Calculated properties

We ran HSE06 on the (110) surface of MgCdTe2 (space group Pmc21) (7.9 Å film) and found that its surface energy γ is 0.26 J/m². We ran PBEsol on the (110) surface plane of MnFe₂Ni₃ (space group Amm2) (6.1 Å film) and found that its surface energy γ is 2.69 J/m². When the (112̄0) surface plane of Ti₂SnN (space group R3m) (6.1 Å film) is calculated with LDA (remark: doubtful: it includes the strain energy of another functional's geometry), the surface energy γ is 1.92 J/m². When the (100) surface plane of BaZn₂Bi₂ (space group I4/mmm) (5.0 Å film) is calculated with PBEsol, the surface energy γ is 0.52 J/m². We ran HSE12s on the (110) surface plane of Y₅RuIr₄ (space group P4/mmm) (4.8 Å film) (remark: doubtful: it includes the strain energy of another functional's geometry) and found that its surface energy γ is 1.43 J/m². We ran TM on the (010) surface plane of Cd₄HgSeTe₄ (space group Cm) (6.8 Å film) (remark: doubtful: it includes the strain energy of another functional's geometry) and found that its surface energy γ is 0.28 J/m². When the (112̄0) surface plane of BiGaTeO₆ (space group P312) (7.8 Å film) is calculated with HSEsol+SOC (remark: doubtful: it includes the strain energy of another functional's geometry), the surface energy γ is 1.15 J/m². We ran r²SCAN+SOC on the (112̄0) surface plane of Y₂PtTe (space group R3m) (8.3 Å film) (remark: doubtful: it includes the strain energy of another functional's geometry) and found that its surface energy γ is 1.05 J/m². When the (101) surface of NaMgSb (space group P4/nmm) (11.8 Å film) is calculated with r²SCAN+D4 (remark: doubtful: it includes the strain energy of another functional's geometry), the surface energy γ is 0.74 J/m². When the (11-20) surface of MgHg2ZnTe4 (space group R3m) (4.5 Å film) is calculated with PBEsol, the surface energy γ is 0.20 J/m². When the (010) surface plane of Sc₂S₃ (space group C2/c) (10.8 Å film) is calculated with HSE06, the surface energy γ is 0.45 J/m². We ran PBEsol on the (110) surface plane of rutile MoO₂ (space group P4₂/mnm) (3.5 Å film) and found that its surface energy γ is 1.67 J/m². We ran HSE03+SOC on the (10-10) surface of Ta2Mo2CN (space group P-3m1) (13.4 Å film) (remark: doubtful: it includes the strain energy of another functional's geometry) and found that its surface energy γ is 3.16 J/m². We ran BEEF-vdW on the (100) surface plane of Li₂BaGeO₄ (space group I4̄2m) (8.1 Å film) (remark: doubtful: it includes the strain energy of another functional's geometry) and found that its surface energy γ is 0.82 J/m². When the (112̄0) surface plane of CoCuSn₄ (space group R3̄m) (6.6 Å film) is calculated with LDA (remark: doubtful: it includes the strain energy of another functional's geometry), the surface energy γ is 0.90 J/m². When the (100) surface of Pd8SbP2 (space group C2/m) (10.6 Å film) is calculated with r²SCAN, the surface energy γ is 1.17 J/m². When the (010) surface of CaMg2Ir (space group Cmcm) (10.2 Å film) is calculated with MACE-MPA-0 (machine-learned potential), the surface energy γ is 0.55 J/m². When the (100) surface plane of Zr₂TaGe₂ (space group P4/mbm) (10.4 Å film) is calculated with r²SCAN, the surface energy γ is 2.46 J/m². We ran HSE06 on the (100) surface plane of BaAuSn₃ (space group I4mm) (10.0 Å film) (remark: doubtful: it includes the strain energy of another functional's geometry) and found that its surface energy γ is 0.48 J/m². When the (11-20) surface of CoPt3 (space group R-3m) (6.8 Å film) is calculated with r²SCAN, the surface energy γ is 2.12 J/m². When the (100) surface of RbMgMnCl6 (space group C2) (13.0 Å film) is calculated with MS1 (remark: doubtful: it includes the strain energy of another functional's geometry), the surface energy γ is 0.12 J/m². We ran PET-OMat-S (machine-learned potential) on the (112̄0) surface plane of Pb₃Sn₂Se₂Te₃ (space group R3m) (6.6 Å film) and found that its surface energy γ is 0.36 J/m². We ran HISS on the (110) surface plane of Sc₂RuZn₂ (space group I4/mmm) (6.8 Å film) (remark: doubtful: it includes the strain energy of another functional's geometry) and found that its surface energy γ is 1.56 J/m². When the (100) surface plane of FrCuO₂ (space group Cmcm) (13.7 Å film) is calculated with TM (remark: doubtful: it includes the strain energy of another functional's geometry), the surface energy γ is 0.25 J/m².